Calculated properties

Compound  Symmetry  Case  Functional  Result
Rb2FeO4  Cmcm  spins ferromagnetic  AM05  maximum local spin moment 1.297 μ_B
TaSn2CrO8  #71  -  HSEsol  maximum local spin moment 2.598 μ_B
V4Se7S  #156  collinear AFM, moments changing sign from one (0001) plane to the next  HSE06+D3(BJ)  maximum local spin moment 1.443 μ_B
MnScCl5  #15  ↑↓↑↓ spin order  HSEsol  maximum local spin moment 4.274 μ_B; energy difference ΔE with respect to the FM-initialised solution -2.124 meV per Mn atom